Simulation summary

4H-silicon carbide [P63mc, no. 186], complex formed by C-site Cl and C-site N, 4H polytype, charge -1, spin 1/2, on the hexagonal site of C and the hexagonal site of C, about C1 symmetry, nucleus: Si with 4 C at 1.88 to 1.89 Å, 2.68 Å from the atom with the most spin
functional: PBEsol on HSE06 geometries
remark: rough, as it's sensitive to the k-mesh; the isotropic part lacks core polarization
A_iso(²⁹Si): -35.5 MHz
²⁹Si anisotropic HFCC A_aniso (A∥ = A_iso + 2A_aniso): -1.57 MHz